am-InGaZnO4, In atom (bonded to 6 O; 2.97 Å from the defect) at interstitial H (charge -1; as H on metal; nearest metals Ga at 1.6 Å, Zn at 1.8 Å, Ga at 2.9 Å, In at 3.0 Å and Ga at 3.2 Å) / DFT-r2SCAN (remark: not checked against measurements; a learned potential made the glass; usually not the lowest form at this charge; without the cell's charged background, about 0.2 eV higher per unit of positive charge; with the core hole its sign may differ) / initial-state chemical shift of the In 1s binding energy from its mean in the defect-free film: -0.28 eV / initial-state chemical shift of the In 1s XPS binding energy from the same atom's defect-free value: 0.03 eV